DFT results

1. PtCr2O8(0001) surface in #147, non-spin-polarized: r2SCAN+rVV10 ionization potential 8.6 eV
2. MgGa2SiN4(110) surface in #31: r²SCAN ionization potential 5.2 eV
3. HgGa4As4S(11-20) surface in #160: r2SCAN+rVV10 ionization potential 5.4 eV
4. RbV3O8(001) surface in #11: r²SCAN ionization potential 6.1 eV